Calculated properties

a-SiO2 (4.1 OH/nm²), C atom (in a molecule with no bond to the surface; bonded to 3 H and Si; one of 3 alike) of intact adsorbed SiMe3Cl, adsorbed at a surface density of 0.69 × 10¹⁴ per cm² by HSE06 ΔSCF on r²SCAN+rVV10 geometries (remark: not checked against measurements; one small patch, and a learned potential made the glass; the surface is metastable, as it has a lower form) → C 1s binding energy minus that of C bonded to 3 H and one Si in Si(CH3)3Cl gas -0.66 eV